Simulation summary

When RaCaScPO6 (F-43m) is calculated with r2SCAN meta-GGA (remark: doubtful), the direction-averaged hole mass m$_h$ (harmonic mean) is 1.605 m0.

We ran r2SCAN meta-GGA on MgBe$_4$SSe$_4$ (R3m) (under biaxial strain of +3% in the (10$\bar{1}$0) plane, other dimensions fixed) (remark: doubtful) and found that its average electron effective mass is 0.40 m0.

When tetragonal perovskite strontium hafnate (uniaxially strained by +0.75% along [110]) is calculated with DFT-LDA (remark: doubtful), the direction-averaged hole mass m$_h$ (harmonic mean) is 2.463 m0.

We ran GFN1-xTB (tight binding) on AlB$_4$NP$_4$ (R3m) (at 5 gigapascals) and found that its volume is 12 Å³/atom.

We ran rMS-RPBEl on YPt$_2$Pb (P6$_3$/mmc) and found that its near-Fermi-level density of states (DOS, window half-width ≈ 0.2 eV) is 0.503 states/eV per atom.

When Co$_4$Ni$_3$ (I4/mmm) is calculated with MACE-MPA-0 (machine-learned potential), the C44 is 140.7 GPa, the ν$_H$ is 0.284, the longitudinal wave velocity of the polycrystalline aggregate is 6.340 km s⁻¹, the polycrystalline transverse sound velocity is 3.480 km s⁻¹ and the Debye temperature from elastic constants is 520.4 K.

When Li$_2$LaSbTe$_3$S (Pm) is calculated with r²SCAN+D3(BJ)+SOC, the volume is 28 Å³/atom.

When Ga$_4$BNAs$_4$ (Imm2) is calculated with r2SCAN meta-GGA, the ΔE$_f$ is 0.0 eV per atom.